Calculated properties

Calculations on water attack facilitated by H₃PO₄(aq) on the SiN_x model cluster Si(NHSiH₃)₂(OH)-NHSiH₃ with rupture of the Si–N bond (3 extra explicit H2O, [etchant] = 1 M, associative pathway) with r2SCAN-D4/SMD//B3LYP-D4 (remark: this method missed its lab check) yield a G(reactant complex) − G(separated reactants) at 25 °C of 28.4 kJ mol⁻¹, a free energy of the Si–O bond-forming transition state TS1 relative to the isolated reactants at 25 °C of 45.9 kJ mol⁻¹, a relative Gibbs energy of intermediate 1 (adduct, 25 °C, separated reactants = 0) of 10.6 kJ mol⁻¹, a relative free energy of the second transition structure (H transfer) at 25 °C, with the sum of the isolated reactants set to zero of 16.5 kJ mol⁻¹, a Gibbs energy ΔG of the 2nd intermediate (addition complex) relative to the infinitely separated reactants at 25 °C of 8.2 kJ mol⁻¹ and a free energy of the Si–O bond-forming transition state TS3 relative to the isolated reactants at 25 °C of 54.8 kJ mol⁻¹.
Calculations on gaseous AlCl(NMe3) (name: chloro(trimethylamine)aluminium) with ωB97M-V//ωB97X-D3(BJ) (remark: not checked against measurements) yield an ionization energy without geometry relaxation of 7.43 eV and an adiabatic ionisation energy of 6.96 eV.
Calculations on polar orthorhombic (Pca21) HfO2 with Al on 6.25% of the cation sites and compensating vacancies on 1.56% of the O sites (clamped to the polar phase's (111) plane at -2% biaxial strain, in its own lowest orientation, one quasi-random Hf30Al2O63 cell) with DFT-LDA (remark: not checked against measurements; the polar phase is strongly distorted; the best-oriented polar phase is strongly distorted) yield a total energy relative to the ferroelectric orthorhombic (Pca2_1) film of 0.0 meV per formula unit.
With HSE06 hybrid DFT, we obtain for B on Li's site in ferroelectric LiNbO3 (R3c) (remark: the host's gap is unsure) a (+1/+2) CTL above the VBM of 4.29 eV and a (+1/+2) CTL below the CBM of 0.94 eV.
Calculations on an O atom (bonded to 1 In and 2 Ga; 3.19 Å from the defect) at an O vacancy holding two H (charge +2; as one H on metal and a hydroxyl; the missing O was bonded to 1 In, 2 Ga and 1 Zn; nearest metals Zn at 1.8 Å, In at 2.0 Å, Ga at 2.4 Å, Ga at 2.8 Å and Ga at 3.2 Å) in a-In–Ga–Zn–O with cation ratio In:Ga:Zn = 1:2:1 with HSE06 on r2SCAN geometries (remark: such values missed their lab check; a learned potential made the glass; includes a lasting rearrangement of the glass) yield a ¹⁷O NMR quadrupolar coupling parameter C_Q of 5.65 MHz.
With DFT (PBEsol), we obtain for randomly distributed Al vacancies in HfAl (Cmcm) (6.2 defects per 100 lattice sites, i.e. 12% of the Al sublattice) an rms displacement u_rms of atoms from their lattice sites of 0.11 Å and a largest principal strain against the perfect crystal at equal volume (in any cell, uncertain by up to 2 points) of 1.5 %.
With PBEsol on r2SCAN+rVV10 geometries, we obtain for a polar o-phase (Pca21) HfO₂ (101) film with 12 layers of metal ions and vacuum on both sides (spontaneous polarization along c, positive termination takes up 1 OH⁻ and negative termination 1 H⁺, both per 36 Å²) (remark: not checked against measurements) a surface formation energy (mean of both faces, relative to the crystal and free H2O at 0 K) of 1.25 J m-2, an energy measured from the monoclinic (P21/c) bulk and a reservoir of free H₂O at 0 K of 296.5 meV per cation, a ΔE_bulk of the parent phase relative to the m-phase (P21/c) of 60.0 meV per cation and an adsorption energy ΔE_ads of H₂O on the bare slab, normalized per pair of surface charges added (negative if stabilizing) of -3.910 eV.
Calculations on the reaction [C4H9S]* + MoO2Cl2 → Cl* + [C4H9S]MoO2Cl at a full inhibitor layer of butanethiol (bound by BuSH + OH* → C4H9S* + H2O; 4.1 per nm²), less one molecule per cell, on model native oxide of W: a-WO₃, 4.1 OH nm⁻² (supercell area of 1.46 nm²) with optB88-vdW//r2SCAN+rVV10 (remark: not checked against measurements; from a constrained structure, not a true saddle; one patch of a glass that a learned potential made) yield a transition-state energy relative to the separated reactants of 0.21 eV and an activation barrier relative to the adsorbed state of 1.22 eV.